compound; symmetry; case; theory; result
CaCuOS; Pmmm; at 20 GPa; GGA-PBE; volume 14 Å³/atom
TaNbCo₆; P4/mmm; at 4 GPa; GGA-PBE; change in volume -1.578 %